Simulation summary

Calculations on Ni5Ti (space group Cmmm) with vdW-DF-cx yield an electronic density of states near the Fermi level (within about 0.2 eV) of 1.042 states/eV per atom. With HSE06, we obtain for Y10PN (space group P2/m) a V/N of 29.3 Å3/atom. Calculations on ZnMgSe2 (space group P-4m2) (+1.5% [100]/[001] shear strain) with PBEsol yield a strain energy of 0.452 meV/atom and a stress in shear of 0.396 GPa. Calculations on Mg2InBi (space group P4/mmm) with PBEsol yield a V/N of 24.5 Å3/atom. With r2SCAN, we obtain for Al3Cd3Sb3SO2 (space group Cm) an electronic density of states near the Fermi level (within about 0.4 eV) of 0.114 states/eV per atom. With PBEsol, we obtain for Zn4CdS2Te3 (space group Cm) a K0 of 56 GPa. Calculations on AlInBP3 (space group Cm) with HSE06 yield a highest Γ-point phonon frequency of the simulation cell of 708.6 cm^-1. Calculations on HfSiO4 (space group I4_1/amd) (+1.5% strain applied along the [001] axis) with HSE06 yield a calculated direct gap Eg,dir of 7.635 eV, a strain energy of 2.990 meV/atom and an axial stress under uniaxial loading (tensile positive) of 5.843 GPa. Calculations on CsZnSbBrCl5 (space group P1) with PBEsol yield a Hill shear modulus of 4.79 GPa, a VRH Young's modulus of 13.00 GPa, a highest Γ-point phonon frequency of the simulation cell of 247.3 cm^-1, an isotropic Poisson ratio (VRH) of 0.357, an aggregate compressional wave velocity VP of 2.596 km/s and an isotropic aggregate VS of 1.225 km/s. Calculations on Nb2ZrN3 (space group P-6m2) with r2SCAN yield an electronic density of states near the Fermi level (within about 0.4 eV) of 0.295 states/eV per atom. With PET-OMat-S (machine-learned potential), we obtain for Bi2Zn2RbCs (space group P-3m1) a lowest optical phonon frequency at Γ (imaginary shown as negative) of 24.42 cm^-1. Calculations on Cs2TeN2 (space group R-3m) with MACE-MPA-0 (machine-learned potential) yield a formation energy from the elements of -0.67 eV atom⁻¹. Calculations on GeSbS3 (space group R-3) with r2SCAN+D3(BJ) yield a V/N of 23.7 Å3/atom. With r2SCAN, we obtain for CdScLaMg (space group F-43m) a formation energy from the elements of -0.19 eV atom⁻¹. With HSE06, we obtain for Sr2CP2ClBr (space group Cm) a lowest optical phonon frequency at Γ (imaginary shown as negative) of 44.54 cm^-1. Calculations on Nb3Ta2CN4 (space group P-6m2) with PET-OMat-S (machine-learned potential) yield a K0 of 313 GPa. With PET-MAD-S 1.6 (machine-learned potential), we obtain for SnGe3Se8 (space group P-4) a V/N of 28.9 Å3/atom. Calculations on ω-Ta with HSE03 yield a calculated E_gap of 0.00 eV. In experiments on Ta (Im-3m), the band gap is 0 eV (a metal, no gap). Calculations on LaRh3Al2 (space group P6/mmm) with rev-vdW-DF2 (remark: without LO-TO splitting) yield a maximum zone-center phonon frequency (no LO-TO splitting) of 384 cm^-1. Calculations on RbGeH3 (space group P2_1/m) with LDA yield an electron effective mass of 0.89 m₀. With r2SCAN, we obtain for Sn2Cu2Ca (space group C2/m) (remark: without LO-TO splitting) a maximum zone-center phonon frequency (no LO-TO splitting) of 218 cm^-1. With LDA, we obtain for Pd3YMg2 (space group P4/mmm) a V/N of 16.8 Å3/atom. Calculations on TaFeTeSe2 (space group Pm) with HSE06+D3(BJ) (remark: not the ground state) yield an electronic density of states near the Fermi level (within about 0.4 eV) of 0.145 states/eV per atom, a spin polarization around the Fermi energy of -31.30 %, a largest on-site spin moment of 3.140 μ_B and an excess enthalpy over a mechanical mixture of P21/m FeTaTe3 and P21/m FeTaSe3 of -1.703 meV/atom. With PET-OMAD-S (machine-learned potential), we obtain for LaY4 (space group I4/m) a Hill shear modulus of 15.26 GPa, a VRH Young's modulus of 39.75 GPa, an elastic stiffness constant C11 of 50.24 GPa, an elastic stiffness constant C12 of 22.97 GPa, an elastic stiffness constant C13 of 27.49 GPa and an elastic stiffness constant C33 of 45.98 GPa.